formula	symmetry	case	functional	remark	result	experiment
AgGa₅Se₈	P4̄2m	at a temperature of 600 K	r2SCAN+rVV10	-	3rd-order/2nd-order force ratio in percent for thermal displacements with classical statistics 26; percent 4-phonon contribution to τ⁻¹ of heat-carrying phonons 27; tunnelling contribution as a percentage of thermal conductivity 14	-
Ag3AuTe2	I4132	-	r2SCAN	-	ΔHf -0.10 eV per atom	-
Ag2ZnSiO4	I-4	holes	HSE06 + SOC	-	absolute Seebeck coefficient S(T = 600 K) at doping level N = 1e+18 cm⁻³ 837 uV/K; absolute Seebeck coefficient S(T = 600 K) at doping level N = 1e+19 cm⁻³ 639 uV/K; absolute Seebeck coefficient S(T = 600 K) at doping level N = 1e+20 cm⁻³ 441 uV/K; absolute Seebeck coefficient S(T = 600 K) at doping level N = 1e+21 cm⁻³ 244 uV/K	-
orthorhombic dinickel germanide	-	at a temperature of 600 K	r2SCAN	-	upper cut-off frequency enclosing 50% of the integrated spectral thermal conductivity κ(ω) 66 1/cm; upper cut-off frequency enclosing 90% of the integrated spectral thermal conductivity κ(ω) 188 1/cm	-
ZnTe	F-43m	-	r2SCAN+rVV10 and r2SCAN	signs depend on the cell's orientation	piezo constant e14 -0.06 C/m²	piezoelectric coefficient e14 = 0.027 C/m² (sphalerite)
Zn2FeWO6	P1	-	r2SCAN+U and HSE06	signs depend on the cell's orientation	d21 0.9 pC/N; d22 -0.6 pC/N; d23 0.5 pC/N; d24 6.9 pC/N; d25 0.6 pC/N; d26 3.4 pC/N	-
MgHgSe₂	R3m	-	r2SCAN + SOC	The undoped crystal's own electrons and holes change the coefficient by 10 μV/K or more up to 10¹⁸ per cm³ at 600 K and up to 10¹⁹ at 900 K, and the second set's often at heavier doping and lower temperature too. Those values, of which some even have their sign reversed, hang on the gap, and on giving electrons and holes the same relaxation time. r2SCAN usually makes a gap too narrow. HSE06 gives these bands a gap of 1.00 eV	300 K thermoelectric power (TEP) without doping -741 uV/K; 600 K thermoelectric power (TEP) without doping -389 uV/K; 900 K thermoelectric power (TEP) without doping -262 uV/K	-
Rb2Zn3S4	Ibam	holes	r2SCAN + SOC	-	absolute Seebeck coefficient S(T = 600 K) at doping level N = 1e+18 cm⁻³ 785 uV/K; absolute Seebeck coefficient S(T = 600 K) at doping level N = 1e+19 cm⁻³ 587 uV/K; absolute Seebeck coefficient S(T = 600 K) at doping level N = 1e+20 cm⁻³ 389 uV/K; absolute Seebeck coefficient S(T = 600 K) at doping level N = 1e+21 cm⁻³ 194 uV/K	-
LaAcO₂Te	I4mm	at a temperature of 600 K	r2SCAN	-	wavenumber below which modes carry 50% of the heat in a polycrystal with 100 nm grains 65 1/cm; wavenumber below which modes carry 90% of the heat in a polycrystal with 100 nm grains 334 1/cm	-
BaCuSi₂P₃	P2₁/m	electrons	r2SCAN + SOC	The undoped crystal's own electrons and holes change the coefficient by 10 μV/K or more up to 10¹⁸ per cm³ at 900 K, and the second set's often at heavier doping and lower temperature too. Those values hang on the gap, and on giving electrons and holes the same relaxation time. r2SCAN usually makes a gap too narrow. HSE06 gives these bands a gap of 1.13 eV	max. power factor/τ (T = 300 K) 3.8 ×10¹⁰ W/(m K² s); max. power factor/τ (T = 600 K) 9.4 ×10¹⁰ W/(m K² s); max. power factor/τ (T = 900 K) 16 ×10¹⁰ W/(m K² s)	-
LaY₃Sc₄O₁₂	Pm	holes	HSE06 + SOC	-	absolute Seebeck coefficient S(T = 900 K) at doping level N = 1e+18 cm⁻³ 800 uV/K; absolute Seebeck coefficient S(T = 900 K) at doping level N = 1e+19 cm⁻³ 602 uV/K; absolute Seebeck coefficient S(T = 900 K) at doping level N = 1e+20 cm⁻³ 405 uV/K; absolute Seebeck coefficient S(T = 900 K) at doping level N = 1e+21 cm⁻³ 216 uV/K	-
TlNbOBr₄	C2	-	r2SCAN+rVV10	-	average volume per atom 27.0 Å³ per atom	-
cubic perovskite RbHgF₃	-	holes	HSE06 + SOC	-	max. power factor/τ (T = 300 K) 35 ×10¹⁰ W/(m K² s); max. power factor/τ (T = 600 K) 64 ×10¹⁰ W/(m K² s); max. power factor/τ (T = 900 K) 90 ×10¹⁰ W/(m K² s)	-
Nb₂Se₉	P1̄	-	r2SCAN	-	average electronic contribution to the dielectric constant 8.50; isotropic average of the static dielectric tensor 13.3; average polar phonon energy 11 meV; mean phonon frequency 21 meV	-
ZnBe₂Se₃	Cc	electrons	HSE06 + SOC	-	max. power factor/τ (Seebeck magnitude ≥ 100 μV/K, T = 300 K) 7.6 ×10¹⁰ W/(m K² s)	-
CaZr(BO3)2	R-3	-	r2SCAN	-	phonon cut-off frequency ν_max 1392 1/cm; maximum longitudinal phonon frequency at the Gamma point 1392 1/cm; centroid of the phonon DOS 516 1/cm; Debye characteristic temperature from the first moment of the phonon spectrum 990 K; maximum phonon gap 241 1/cm; vibrational zero-point energy 95.9 meV/atom	-
Cu2GaAlTe4	I-4	holes	HSE06 + SOC	-	absolute Seebeck coefficient S(T = 300 K) at doping level N = 1e+18 cm⁻³ 439 uV/K; absolute Seebeck coefficient S(T = 300 K) at doping level N = 1e+19 cm⁻³ 248 uV/K; absolute Seebeck coefficient S(T = 300 K) at doping level N = 1e+20 cm⁻³ 93 uV/K; absolute Seebeck coefficient S(T = 300 K) at doping level N = 1e+21 cm⁻³ 32 uV/K	-
Ni₂SbTe₂	P6₃/mmc	-	r2SCAN	-	unscreened plasma energy ħω_pl 3.4 eV; RMS Fermi speed 0.47 ×10⁶ m/s; Allen–Dynes logarithmically averaged phonon energy 11 meV; λ-weighted rms phonon frequency √⟨ω²⟩ 14 meV; λ⟨(ħω)²⟩ 67 meV²; phonon energy at 50% of the integrated e-ph coupling strength λ 11 meV	-
LuScO3	P63cm	-	r2SCAN	-	average phonon frequency of the Lu atoms 130 1/cm; average phonon frequency of the Sc atoms 310 1/cm; average phonon frequency of the O atoms 424 1/cm	-
Bi₃O₃S	R3̄	electrons	r2SCAN + SOC	The undoped crystal's own electrons and holes change the coefficient by 10 μV/K or more up to 10²¹ per cm³ at 300 K, up to 10²¹ at 600 K and up to 10²¹ at 900 K, and the second set's often at heavier doping and lower temperature too. Those values, of which some even have their sign reversed, hang on the overlap, and on giving electrons and holes the same relaxation time. r2SCAN can close a real gap. HSE06 gives these bands no gap	absolute Seebeck coefficient S(T = 300 K) at doping level N = 1e+18 cm⁻³ 5 uV/K; absolute Seebeck coefficient S(T = 300 K) at doping level N = 1e+19 cm⁻³ 4 uV/K; absolute Seebeck coefficient S(T = 300 K) at doping level N = 1e+20 cm⁻³ 2 uV/K; absolute Seebeck coefficient S(T = 300 K) at doping level N = 1e+21 cm⁻³ -13 uV/K	-
Heusler Au₂HfIn	-	-	PBEsol + SOC	-	ΔSC 0.076 meV; London penetration depth λL 43 nm; coherence length ξ 1600 nm; renormalized Sommerfeld coefficient γ0(1 + λep) 4.1 mJ/(K² mol of formula units); DOS at EF summed over both spin channels 0.29 per eV per atom; unscreened plasma energy ħω_pl 5.6 eV	-
Zn₅Se₄S	P3m1	at a temperature of 300 K	r2SCAN	-	lattice contribution to the thermal conductivity parallel to a 14 W/m-K; κL,b 14 W/m-K; lattice thermal conductivity along the c axis 11 W/m-K	-
barium closo-dodecaborate (BaB₁₂H₁₂)	P31c	electrons	HSE06 + SOC	-	max. power factor/τ (Seebeck magnitude ≥ 100 μV/K, T = 300 K) 6.4 ×10¹⁰ W/(m K² s)	-
Cu₂BeSiTe₄	I4̄2m	holes	HSE06 + SOC	-	max. power factor/τ (Seebeck magnitude ≥ 100 μV/K, T = 300 K) 4.1 ×10¹⁰ W/(m K² s); max. power factor/τ (Seebeck magnitude ≥ 100 μV/K, T = 600 K) 17 ×10¹⁰ W/(m K² s); max. power factor/τ (Seebeck magnitude ≥ 100 μV/K, T = 900 K) 39 ×10¹⁰ W/(m K² s)	-